Compound  Space group  Functional  Calculated bandgap [eV]
InGaAlP3  P3m1, No. 156  r²SCAN  1.53